| compound | space group | case | functional | E_surf [J m⁻²] |
|---|---|---|---|---|
| Sr2MnMoO6 | P21/c | (10-1) surface, ending in O over O and O | r2SCAN+U | 1.00 |